DFT results

According to r2SCAN with HSE06 band edges, TiSi$_{2}$ deposited on AlGaAs$_{2}$ (110) (remark: this method failed a lab check: a barrier's change between two contacts on one III–V crystal; this method failed a lab check: a barrier's change between two nitrides or other such compounds on Si or Ge) has an n-type Schottky barrier height of 0.843 eV and a p-type Schottky barrier height of 0.896 eV.
At the r2SCAN+rVV10 level, cubic KCl (100) grown on cubic HfO$_{2}$ (111) shows an interface separation energy of 0.350 J/m2, a shortest interatomic distance across the interface of 2.64 Å and an interfacial dipole energy of -1.27 eV.